First-principles data

Formula; Symmetry; System; Theory; Density of states within about 0.4 eV of the Fermi level [states/eV per atom]
MgPdGa; P-6m2; neutral Mg-on-Ga antisite, 36-atom cell; optB88-vdW; 0.320
tetragonal Rh2MoO6; P42/mnm; -; TM; 0.366